Within PET-MAD-S 1.6 (machine-learned potential), Sc₃In₂N₅ [#12] is found to have a formation enthalpy of -1.30 eV/atom. Within MACE-MPA-0 (machine-learned potential), TiSi2O6 [C2] is found to have a formation enthalpy of -3.03 eV/atom. Within DFT (LDA), ZrTe5 [Cmcm] is found to have a formation enthalpy of -0.50 eV/atom. WRuO₄ [#65] was studied in DFT-PBE, where its formation enthalpy equals -1.52 eV/atom. Within revPBE, Al3In [Pm-3m] is found to have a formation enthalpy of 0.18 eV/atom. In₃GaAs₂Sb₂ [#156] was studied in PET-MAD-S 1.6 (machine-learned potential), where its formation enthalpy equals -0.28 eV/atom. Al₄SbAs₃ [#215] was studied in r2SCAN+D3(BJ), where its formation enthalpy equals -0.47 eV/atom. A 2D slab of Sn₂Si₂S₂Te₅Se was studied in PET-OMat-S (machine-learned potential), where its formation enthalpy equals -0.13 eV/atom. Ni₂PAs [#12] was studied in PET-OMat-S (machine-learned potential), where its formation enthalpy equals -0.36 eV/atom. CdZnP₂S₆ [#5] was studied in rev-vdW-DF2 (remark: doubtful: it includes the strain energy of another functional's geometry), where its formation enthalpy equals -0.51 eV/atom. W₃GeSi₅ [#42] was studied in DFT-PBE (remark: doubtful: it includes the strain energy of another functional's geometry), where its formation enthalpy equals -0.24 eV/atom. Within vdW-DF-cx, VNbSe4 [P2/m] (remark: doubtful: it includes the strain energy of another functional's geometry) is found to have a formation enthalpy of -0.79 eV/atom. Within DFT-PBE, HfZrO₄ [#65] is found to have a formation enthalpy of -3.43 eV/atom. Within DFT-PBEsol, wolframite-type ScTaO₄ is found to have a formation enthalpy of -3.28 eV/atom. Within PBE+D3(BJ), a sheet of Bi2BrCl5 (remark: doubtful: it includes the strain energy of another functional's geometry) is found to have a formation enthalpy of -1.03 eV/atom. When Al2O3 (corundum, R-3c) is measured, the formation enthalpy is -1675.7 kJ/mol (single crystal, 298.15 K, combustion calorimetry). theta-Al₂O₃ was studied in PBE+D4 (remark: doubtful: it includes the strain energy of another functional's geometry), where its formation enthalpy equals -3.11 eV/atom. Within DFT-PBEsol, Al2GeSiO7 [Cm] is found to have a formation enthalpy of -2.61 eV/atom. YSc₄AlIn₂N₈ [#6] was studied in SevenNet-l3i5 (machine-learned potential), where its formation enthalpy equals -1.20 eV/atom. Within DFT-PBE, BaPbTiSnO6 [Imm2] is found to have a formation enthalpy of -2.24 eV/atom. Within DFT-PBE, AlBN₂ [#156] is found to have a formation enthalpy of -0.89 eV/atom. Within DFT-PBEsol, Ni₂GaAs [#31] (remark: doubtful: it includes the strain energy of another functional's geometry) is found to have a formation enthalpy of -0.37 eV/atom. Within PET-OMat-S (machine-learned potential), ScInS₃ [#8] is found to have a formation enthalpy of -1.17 eV/atom. Within DFT-PBEsol, CuNiSeTe [#160] is found to have a formation enthalpy of -0.11 eV/atom. Within DFT-PBE, Co₂HfSi₂ [#139] is found to have a formation enthalpy of -0.76 eV/atom. Within DFT-PBEsol, Ga3As2Sb [Imm2] is found to have a formation enthalpy of -0.23 eV/atom. Pd2GeSi [P21] was studied in PET-MAD-S 1.6 (machine-learned potential), where its formation enthalpy equals -0.32 eV/atom. Within DFT (r2SCAN), TaNb5N6 [Pmm2] (remark: doubtful: it includes the strain energy of another functional's geometry) is found to have a formation enthalpy of -1.34 eV/atom. rock-salt ScBi [Fm-3m] was studied in revPBE (remark: doubtful: it includes the strain energy of another functional's geometry), where its formation enthalpy equals -0.62 eV/atom. Within DFT-PBEsol, Zr₂CoNiIn [#65] is found to have a formation enthalpy of -0.49 eV/atom. In₂Ga₂BAlAs₆ [#8] was studied in DFT (r2SCAN) (remark: doubtful: it includes the strain energy of another functional's geometry), where its formation enthalpy equals -0.30 eV/atom. K₆Au₂Si₃Ge₅ [#6] was studied in DFT (r2SCAN), where its formation enthalpy equals -0.27 eV/atom. AgAlSeS [I212121] was studied in MACE-MPA-0 (machine-learned potential), where its formation enthalpy equals -0.69 eV/atom.